First-principles data

Crystal, Symmetry, System, Method, Result
β-indium(II) selenide, -, "lutetium on the indium site, 1 in every 16 substituted", PET-OMat-S+D3(BJ) (machine-learned potential), ΔE_sub -1.39 eV
hexagonal gadolinium oxysulphide(11-20) surface, P-3m1, thickness t = 5.7 Å, DFT-HSE06, E_vac − E_CBM 1.75 eV
AgCuHfIn, -, "film with its surfaces parallel to the (110) planes, around 14 angstroms thick, outermost silver swapped out for palladium", DFT-HSE06, electronic DOS in a window of about ±0.2 eV centered on the Fermi energy 0.300 states/eV per atom
BaMgO6Zr2, I-42m, -, rigid-ion Morse (force field), V/N 13.6 Å³/atom